Within DFT (PBEsol), the (11-20) surface of Sn3Si (P3m1) (6.6 Å film, hydrogen-capped) is found to have a surface energy relative to the bulk and H2 molecules of 0.319 J/m². Within HSE06@PBE, the (001) surface of GeSiO4 (P21) (14.1 Å film) is found to have a theoretical band gap of 4.80 eV.